DFT results

Task: estimate the RPBE ΔSCF on r2SCAN+rVV10 geometries result for a surface Mo atom (bonded to H and 10 Mo; level with the adsorbate-free surface's top heavy atom) beside reacted SiH2 (split into SiH (on Mo) and H (on Mo)) on bare Mo(110) (coverage 0.89 per nm²) (remark: its lab check passed, but had no case like this; other products may be lower).
Answer: core-level Mo 3d5/2 binding energy (from the Fermi level, calibrated to one measured line) 227.70 eV and core-level Mo 3d5/2 binding-energy shift (relative to the substrate's own line) -0.19 eV